| Formula | Space group | Case | Method | Remark | Result |
|---|---|---|---|---|---|
| Zr2Sn2S4TeSe3 | - | sheet | WC | doubtful: it includes the strain energy of another functional's geometry | formation energy -0.83 eV per atom |
| TiPtSe2Te2 | Pm | - | r²SCAN+D3(BJ) | - | volume 24.3 Å³ per atom |
| MgCdSe2 (11-20) surface | No. 160 | d_slab = 4.3 Å | PBE | - | ionization potential 6.10 eV |
| LuZrAu4 (100) surface | No. 12 | d_slab = 13.3 Å | PBE | - | mean distance to the nearest neighbour 2.924 Å; distance between the film's outermost nuclei 11.87 Å; shortest distance between two atoms 2.863 Å |
| GeSiO4 (110) surface | No. 20 | d_slab = 10.0 Å | PBE | doubtful: it includes the strain energy of another functional's geometry | surface energy 1.11 J/m² |
| ScInSi2O7 | No. 5 | neutral vacancy on the O sublattice (site 3 of 4), 33-atom host supercell | LDA | - | calculated widest gap near the Fermi level 2.932 eV; calculated gap between filled and empty levels 2.932 eV |
| TiMoSi2 (100) surface | No. 44 | d_slab = 6.2 Å | PBEsol | - | surface energy 2.23 J/m² |
| Co2NiSi6 | Immm | (100) surface, 7.5 Å film | PBEsol | - | surface energy 1.87 J/m² |